{"compound": "titanium silicon carbide", "space_group": "P63/mmc", "system": "germanium atom occupying a silicon lattice site (Ge(Si))", "method": "PBEsol on r2SCAN geometries", "remark": "not checked against measurements", "Ge impurity formation energy, referenced to bulk Ge and bulk Si [eV]": -0.08}